DFT results

At the LDA level, tetragonal BaPbHf₂O₆ (barium lead hafnium oxide) in No. 123 (remark: doubtful) shows a harmonic average of the effective mass of holes over crystal directions of 1.536 m_e. According to LDA (VWN), 2H delafossite InCuO₂ (P = 3 GPa) (remark: doubtful) has a harmonic average of the effective mass of holes over crystal directions of 2.804 m_e.